First-principles data

PBEsol ΔSCF on r2SCAN+rVV10 geometries gives an I atom (bonded to Si, and to Hf of the surface) of intact adsorbed SiI4 on hydroxyl-covered monoclinic HfO2(-111) with OH densities of 2.3 nm⁻² (terminal) and 2.3 nm⁻² (bridging) (adsorbed at an areal density of 0.76/nm²) (remark: its lab check passed, but had no case like this; partly dissociated, with a bond stretched by over 18%; at best metastable, as a reacted form is lower) a core-level I 3d5/2 binding energy (from the vacuum level of the adsorbate-free surface, calibrated to one measured line) of 624.82 eV.